Computed values

Th$_2$RuPdBi$_2$ in No. 115 / r2SCAN+rVV10 / electron effective mass m* 0.14 mₑ
Ba$_3$PbS$_4$ in No. 139 / r2SCAN / electron effective mass m* 0.34 mₑ
cubic perovskite cesium tin trichloride / r2SCAN+rVV10 / electron effective mass m* 0.33 mₑ
RhSeCl in No. 186 / r2SCAN+rVV10 / electron effective mass m* 1.02 mₑ
cuprous bromide-IV / r2SCAN / electron effective mass m* 0.28 mₑ; vs experiment: CuBr (F-43m): electron mass 0.28 m_e
NaSbS$_2$ (sodium antimony disulfide) in No. 9 / r2SCAN+rVV10 / electron effective mass m* 0.35 mₑ
LiHfCoSn in No. 216 / r2SCAN+rVV10 / electron effective mass m* 1.96 mₑ
LiCdInS$_2$ in No. 156 / r2SCAN / electron effective mass m* 0.21 mₑ
NaGaSe$_2$ in No. 140 / r2SCAN / electron effective mass m* 0.35 mₑ
BaCrTe2 in Cmcm / r2SCAN+rVV10 / electron effective mass m* 0.58 mₑ
Ca3GeSe4 in Pmn21 / r2SCAN+rVV10 / electron effective mass m* 0.39 mₑ
Mg$_2$Ga$_3$AlN$_4$ in No. 156 / r2SCAN / electron effective mass m* 0.48 mₑ
half-Heusler ZrRhBi / r2SCAN / electron effective mass m* 1.31 mₑ
CaAl$_2$SiO$_6$ in No. 14 / r2SCAN / electron effective mass m* 0.46 mₑ
AlSiCN in No. 156 / r2SCAN+D4 / electron effective mass m* 0.46 mₑ
CsVBr$_3$ in No. 194 / r2SCAN+U+rVV10 / electron effective mass m* 4.44 mₑ